Calculated properties

When a Ge atom (bonded to 1 H at 1.52 Å and 3 Ge at 2.41 to 2.44 Å; 0.9 Å into the Ge from the interface) in a stack of nitrided GeO2 on Ge(001) is calculated with HSE06 (remark: one small model of the interface), the q_IAO(Ge) in the ground state is 0.01 e.
When gaseous OsOCl (name: chlorooxoosmium) is calculated with r2SCAN-D4//ωB97X-D3(BJ), the ΔE_el(doublet → quartet) is 0.30 eV.
When an O atom (bonded to 2 In and 2 Zn; 3.78 Å from the defect) at an O vacancy (charge 0; the missing O was bonded to 1 Ga and 2 Zn; nearest metals Ga at 1.6 Å, Zn at 1.7 Å, Zn at 1.7 Å, Zn at 3.0 Å and Zn at 3.2 Å) in amorphous In-Ga-Zn oxide (In:Ga:Zn = 5:1:3) is calculated with r2SCAN (remark: such values missed their lab check; a learned potential made the glass), the oxygen-17 quadrupolar coupling C_Q is 0.89 MHz and the quadrupolar asymmetry parameter η_Q is 0.28.
We ran PBE0-D3(BJ)//ωB97X-D3(BJ) on the gas-phase ion-pair formation e⁻ + Me-amd → CH3NC(CH3)NCH2⁺ + H⁻ + e⁻ (parent molecule: the neutral radical of the N,N'-dimethylacetamidinato ligand) (remark: not checked against measurements) and found that its E_th (thermochemical, 0 K) is 9.41 eV.
We ran rev-vdW-DF2 on the decomposition of adsorbed Ru(tmm)(CO)3 to adsorbed Ru(CO)3 and adsorbed trimethylenemethane on Ru(0001) (tmm: trimethylenemethane) (remark: DFT didn't follow the whole path) and found that its stretched Ru-C bond length in the TS geometry (bond breaking) is 2.17 Å, its rigid-slab imaginary frequency at the first-order saddle point, given as a positive number is 141 cm⁻¹, its net Bader charge of the adsorbate at the transition state is -1.18 e and its change in forward activation energy on including zero-point energy is -0.06 eV.
We ran r2SCAN + Boltzmann transport on Al-terminated θ-CuAl2(110) under a thin melt-quenched Al2O3 layer (layer of 49 atoms per nm², mean of 2 samples, cut with its top layer 1.35 Å above the next (Al) layer, termination variant 1, 163 Å² surface cell) (remark: this method missed its lab check on pure metals; a learned potential made the layer) and found that its non-specularity 1 − p of electron scattering (0 if specular) is 0.777, its dρ/d(1/t) per surface in the thick-film limit, averaged over transport directions is 10.17 μΩ cm nm, its surface-scattering contribution to the resistivity–thickness product per surface, thick-film limit, current along [001] is 9.26 μΩ cm nm and its surface-scattering contribution to the resistivity–thickness product per surface, thick-film limit, current along [1-10] is 11.09 μΩ cm nm.
When gold at the hafnium position in monoclinic HfO2 in P21/c, no. 14 is calculated with DD-RSH-CAM, the minimum Au–O interatomic distance in charge state +1 is 1.93 Å, the gold displacement from the lattice site in the +1 charge state is 0.29 Å, the minimum Au–O interatomic distance in charge state -1 is 1.93 Å, the gold displacement from the lattice site in the -1 charge state is 0.80 Å, the minimum Au–O interatomic distance in charge state -2 is 2.04 Å and the gold displacement from the lattice site in the -2 charge state is 0.67 Å.
When an isolated B⁰–Pb⁰ atom pair (lowest electronic state found, spin-unrestricted) is calculated with scalar-relativistic r2SCAN, the 2M_S at R = 0.5 Å is 1, the 2M_S at R = 0.6 Å is 1, the 2M_S at R = 0.7 Å is 1, the 2M_S at R = 0.8 Å is 1, the 2M_S at R = 0.9 Å is 1 and the 2M_S at R = 1 Å is 1.
We ran PBE0-D3(BJ)/SMD//B3LYP-D4 with 12 explicit outer waters on the aqueous complexation of the [Co(C2H4NO2)(H2O)4]⁺ cation by the C2H4NO2⁻ anion to produce [Co(C2H4NO2)2(H2O)2] + 2 H2O (ligand, in any protonation state: glycinate) (remark: the same calculation in ωB97M-V/SMD missed its lab check; the method's mean absolute error on like measurements is 2.2 log units) and found that its base-10 logarithm of the binding constant K at 25 °C is 6.0.
We ran ωB97X-D3(BJ) on the transition state of the gas-phase oxygen transfer Ni(CO)3 + N2O → NiO(CO)3 + N2 (triplet path) and found that its bond-breaking N···O distance is 1.23 Å, its breaking-bond N-O MBO is 1.56, its length of the forming Ni–O bond is 3.35 Å and its Mayer's bond order for the nascent nickel-oxygen bond is 0.04.
We ran LAK ΔSCF on r2SCAN geometries on an In atom (neighbours O at 2.07, 2.10, 2.16 and 2.17 Å; H at 1.78 Å; nearest metal Zn at 3.14 Å; 1.78 Å from the defect) at an O vacancy holding one H (charge +1; as H on metal; the missing O was bonded to 2 In, 1 Ga and 1 Zn; nearest metals In at 2.0 Å, Zn at 2.2 Å, In at 2.8 Å, Ga at 3.3 Å and Ga at 3.5 Å) in InGaZnO4 quenched into the amorphous state at 270 K ps⁻¹ (remark: not checked against measurements; a learned potential made the glass; includes a lasting rearrangement of the glass; without the cell's charged background, about 0.2 eV higher per unit of positive charge) and found that its In 3d chemical shift in binding energy, referenced to the average of all In sites in the defect-free film is -0.01 eV.
When an O vacancy near the interface of Hf0.5Zr0.5O2/SiO2 on Si(001) (0.1 Å into the amorphous SiO2 from interface 2, the first interface of SiO2 with Hf0.5Zr0.5O2, total charge +1, reaction: H in the O vacancy → the vacancy + H on a nearby anion) is calculated with HSE06 (remark: one path at one site in one model; not checked against measurements), the ΔE‡ (forward) is 2.15 eV.
We ran r2SCAN-D4//ωB97X-D3(BJ) on gaseous HfCp(NMe2) (name: (cyclopentadienyl)(dimethylamido)hafnium) (remark: not checked against measurements) and found that its vertical IE is 6.13 eV, its adiabatic ionization energy (rearranged cation) is 5.33 eV, its EA_v is 0.33 eV, its adiabatic electron affinity is 0.39 eV and its vertical detachment energy of the anion is 0.38 eV.
We ran harmonic transition-state theory on RPBE//rev-vdW-DF2 on dissociation of adsorbed SiBr2N(CH3)2 into SiBrN(CH3)2* and Br* on Si-terminated TaSi2(10-12) and found that its log10 k_fwd (s⁻¹) at 200 °C is 9.5, its log10 k_fwd (s⁻¹) at 300 °C is 10.1, its log10 k_fwd (s⁻¹) at 400 °C is 10.5 and its lg(k_rev/s⁻¹) at 300 °C, site-normalised, unit coverages is 8.0.
We ran r2SCAN on Al-doped polar orthorhombic ZrO2 (Pca2₁) with Al on 12.5% of cation sites, compensating vacancies on 3.12% of O sites, and the dopants filling adjacent cation planes normal to b in turn (stress-free, Zr28Al4O62 cell) (remark: not checked against measurements; the polar phase is strongly distorted) and found that its unit-cell dimension a is 5.242 Å, its b-axis lattice parameter is 5.030 Å and its unit-cell parameter c is 5.078 Å.
We ran optB86b-vdW on r2SCAN geometries on aluminum diffusing by the vacancy mechanism in RuTi in Pm-3m, no. 221 (on Ru's site, paired with a vacancy of Ru) (remark: not checked against measurements; a structure wasn't relaxed in its final electronic state) and found that its E_b(solute–vacancy), with E_b > 0 for attraction is 0.02 eV.